Computed values

When Zr_Pa in bct Pa (1 in every 32 substituted) is calculated with PET-MAD-S 1.6 (machine-learned potential), the substitution energy is -0.55 eV.

When Pd_Nb in fergusonite YNbO₄ (1 in every 8 substituted) is calculated with r²SCAN, the substitution energy is 11.22 eV.

We ran HSE on Zn_Fe in Hf₅FeSb₂ (No. 15) (1 in every 4 substituted) (remark: doubtful: it includes the strain energy of another functional's geometry) and found that its substitution energy is -0.98 eV.

We ran DFT-LDA on Ru substituting for Al in Sr2AlNbO6 (Fm-3m) (1 in 4) (remark: doubtful: it includes the strain energy of another functional's geometry) and found that its substitution energy is 6.34 eV.

We ran BEEF-vdW on Er_Y in A-type Y₂O₃ (No. 164) (1 in every 12 substituted) (remark: doubtful) and found that its substitution energy is 0.67 eV.

We ran PET-OMat-S (machine-learned potential) on In_Pt (site 2 of 2) in SnPt₄S₁₀ (No. 2) (1 in every 8 substituted) (remark: doubtful: it includes the strain energy of another functional's geometry) and found that its substitution energy is 0.52 eV.

When Ga_Cd in CdZn₃SeTe₃ (No. 160) (1 in every 4 substituted) is calculated with HSE (remark: doubtful: it includes the strain energy of another functional's geometry), the substitution energy is 1.28 eV.

When Sr_W in orthorhombic WP₂ (1 in every 12 substituted) is calculated with PET-OMat-S (machine-learned potential), the substitution energy is 2.64 eV.

When As substituting for Bi in Sc2PBi (P63/mmc) (1 in 8) is calculated with r2SCAN+rVV10, the substitution energy is -1.19 eV.

We ran HSE on Ga substituting for In (site 1 of 3) in Y2PdIn8 (P4/mmm) (1 in 24) and found that its substitution energy is 0.03 eV.

When Fe substituting for W in NiWO4 (P2/c) (1 in 4) is calculated with r²SCAN (remark: not the ground state), the substitution energy is 6.08 eV.

We ran HSE on Cu_Pt (site 2 of 3) in tetragonal Pt₃Al (No. 127) (1 in every 24 substituted) and found that its substitution energy is 0.19 eV.

We ran r2SCAN+D3(BJ) on Ta_Zr (next to 6 Se) in Zr₂TiS₂Se₄ (No. 156) (1 in every 8 substituted) and found that its substitution energy is 1.91 eV.

We ran r²SCAN on Sc_In in Pd₅InSe (No. 123) (1 in every 4 substituted) and found that its substitution energy is -1.53 eV.

When Pb substituting for In (12-fold site) in LaAuIn5 (P4/mmm) (1 in 20) is calculated with SG4 (remark: doubtful: it includes the strain energy of another functional's geometry), the substitution energy is 0.14 eV.

We ran GGA-PBEsol on Sb_Hg (next to 4 Te) in CdHg₂STe₂ (No. 44) (1 in every 10 substituted) and found that its substitution energy is 1.59 eV.

When Au_Pd (site 1 of 3) in Ca₆Pd₅ (No. 12) (1 in every 15 substituted) is calculated with HSE, the substitution energy is 0.03 eV.

When Zn substituting for In (site 4 of 6) in In3GaSe2S2 (P3m1) (1 in 18) is calculated with r2SCAN+D3(BJ)-ATM, the substitution energy is 0.81 eV.

We ran r²SCAN on N substituting for C in Ti4Sn2CP (P-3m1) (1 in 4) and found that its substitution energy is -1.45 eV.

When Cd substituting for Ga in Zr5Co2Ga (I4/mcm) (1 in 4) is calculated with r²SCAN, the substitution energy is 1.39 eV.

We ran r²SCAN on Cu_Hg in Cd₂HgZnS₄ (No. 6) (1 in every 4 substituted) and found that its substitution energy is 0.41 eV.

We ran r²SCAN on Cd_Zn in Y₅AgZn₂ (No. 69) (1 in every 8 substituted) and found that its substitution energy is 0.23 eV.

We ran r²SCAN on Pt substituting for Ag (next to 5 Ag and 7 Au) in Au7Ag5 (C2/m) (1 in 15) and found that its substitution energy is 0.11 eV.

When Cd substituting for Zn in Cu6Zn (R-3) (1 in 4) is calculated with SevenNet-l3i5 (machine-learned potential), the substitution energy is 0.82 eV.